Formula; System; Theory; Remark; Decadic logarithm of the rate coefficient in s⁻¹ for reaction out of the adsorbed state at 250 °C
methylated amorphous SiO2 (a model of SiOCH), with 2.8 Si-CH3 and 1.4 OH per nm², carrying the product of O-H* + Ru(C6H6)(chd) → O-Ru(C6H6)(chd·H)*; reaction Ru(C6H6)(chd·H)* + H2 → RuH(C6H6)(chd·H)* + H* (with that H on an atom that held the fragment), supercell area 1.45 nm², p_gas = 10 Pa; transition-state theory on HSE06-D3(BJ)//r2SCAN+rVV10; "not checked against measurements; a lower path may exist; one patch of a glass that a learned potential made; the slab may have a lower form; with estimated vibrations"; -1.6
amorphous Si3N4 surface with 4.3 NH2 nm⁻² and 4.3 NH nm⁻²; "reaction Mo(CO)6 → MoC6O6(NH2)* (in which the surface's Si-N bond parts, with what it took from the surface in brackets) at a full inhibitor layer of acetylacetone (enol) (bound by Hacac + NH2* → C5H7O2* + NH3; 3.4 per nm²), supercell area 1.16 nm², p_gas = 10 Pa"; transition-state theory on HSE06-D3(BJ)//r2SCAN+rVV10; "not checked against measurements; from a constrained structure, not a true saddle; its edge-sharing tetrahedra may be unusually reactive; one patch of a glass that a learned potential made; the slab has a lower form; with estimated vibrations"; -30.7
amorphous HfO2 with 6.7 OH per nm²; "reaction HfCl4 → HfCl3* + Cl* at a full inhibitor layer of 2,2,6,6-tetramethyl-3,5-heptanedione (enol) (bound by Hthd + OH* → C11H19O2* + H2O; 1.7 per nm²), 1.19 nm² cell, gas at 10 Pa"; transition-state theory on ωB97M-V//r2SCAN+rVV10; "not checked against measurements; from a constrained structure, not a true saddle; one patch of a glass that a learned potential made; the top may be a constrained point on the way into the layer; with estimated vibrations"; 1.2
bare W(110); "reaction HfCp(NMe2)3 → Hf(C5H5)(NMe2)2* + NMe2* (HfCp(NMe2)3 = (cyclopentadienyl)tris(dimethylamido)hafnium) at a full inhibitor layer of trimethylamine (bound by NMe3 → C3H8N* + ½ H2; 3.4 per nm²), 1.48 nm² cell, gas at 10 Pa"; transition-state theory on rev-vdW-DF2//r2SCAN+rVV10; "not checked against measurements; from a constrained structure, not a true saddle; with estimated vibrations"; -29.5